Calculated properties

rev-vdW-DF2 gives Hf(NH$_{2}$)Cl(a) → Hf(NH)Cl(a) + H(a) on HfN(100)-Hf/N (remark: this method missed its lab check; the program warned about an electronic state; the barrier may be too low, as DFT didn't follow the whole path) an activation barrier from the adsorbed reactant of 0.81 eV.